First-principles data

a regular Si-O bond near the interface of SiO2 on the polar faces of 4H-SiC (model 3), 0.2 Å into the amorphous SiO2 from interface 1, the Si face, (0001), of 4H-SiC against SiO2, total charge 0, reaction: Si-O + NH3 → Si-NH2 + H-O
functional: RPBE
remark: one path at one site in one model; the bonds that change differ from those named; not checked against measurements
formation energy of the initial state from the neutral site and gas-phase NH₃: 0.33 eV
energy of the transition state with respect to the neutral site plus free NH₃: 2.19 eV
final-state energy, EFS, with the bare neutral site and NH₃ in the gas phase as the energy zero: 1.07 eV

intact Si-N bond near the interface of nitrogen-treated SiO₂ on Si(001), 1.5 Å into the amorphous SiO2 from interface 1, total charge 0, reaction: Si-N + NH3 → Si-NH2 + H-N
functional: r2SCAN+rVV10
remark: one path at one site in one model; the bonds that change differ from those named; not checked against measurements
formation energy of the initial state from the neutral site and gas-phase NH₃: 1.13 eV
energy of the transition state with respect to the neutral site plus free NH₃: 1.87 eV
final-state energy, EFS, with the bare neutral site and NH₃ in the gas phase as the energy zero: 1.63 eV